HSE06 hybrid DFT gives a (110)-oriented surface of BaAu₂ intermetallic in I4₁/amd (7.8 Å thick film) (remark: doubtful: it includes the strain energy of another functional's geometry) a surface energy γ of 0.45 J/m². HSE06 hybrid DFT gives the (110) surface of Co4Pt5Ni in P4/mmm (5.7 Å film) a calculated energy band gap of 0.00 eV. GW (G0W0 from r²SCAN) predicts that CsGaSe₂ (cesium gallium selenide) in C2/c has a calculated minimum vertical band gap of 4.107 eV. r2SCAN meta-GGA gives TiHf₇C₆N₂ in Cm a lattice constant a of 21.21 Å, a cell parameter along the b axis of 3.245 Å and a cell parameter along the c axis of 5.619 Å. optPBE-vdW gives HfZrPt₁₆ intermetallic in C2/m a density of states N(E) averaged over approximately EF ± 0.4 eV of 0.833 states/eV per atom. HSE06 hybrid DFT gives a (010)-oriented surface of Zr₄Co intermetallic in Ibam (6.3 Å thick film) (remark: doubtful: it includes the strain energy of another functional's geometry) a surface energy γ of 1.65 J/m². r2SCAN meta-GGA predicts that a (100)-oriented surface of IrSi (iridium silicide) in P2₁/c (8.4 Å thick film) has a density of states N(E) averaged over approximately EF ± 0.2 eV of 0.428 states/eV per atom. mBEEF predicts that MgPbSe₂ (magnesium lead selenide) in R3m has an electron band mass of 0.39 m_e. DFT (PBEsol) gives Zn₂La₂SiGe in C222₁ a polycrystalline longitudinal sound velocity of 4.934 km s⁻¹, an isotropic aggregate VS of 2.983 km s⁻¹ and a θD from elastic constants of 350.8 K. r²SCAN+SOC predicts that the (10-10) surface of TaAl in P63/mmc (12.6 Å film) has a calculated energy band gap of 0.00 eV. Measurements on bulk TaAl (phase not stated) find a band gap of 0 eV (metallic, no gap). r2SCAN meta-GGA predicts that FeIr₅ intermetallic in Cm has a minimum nearest-neighbour distance of 2.659 Å. r2SCAN meta-GGA predicts that a (100)-oriented surface of Pd₄Cu₃Sn₂ intermetallic in C2/m (8.0 Å thick film) has a work function Φ of 4.45 eV.